DFT results

At the PET-MAD-S 1.6 (machine-learned potential) level, GaAl8 (space group I4/mmm) shows a ΔEf of 0.02 eV/atom. At the SCAN+rVV10 level, InLa3O (space group P4/mmm) shows a ΔEf of -1.52 eV/atom.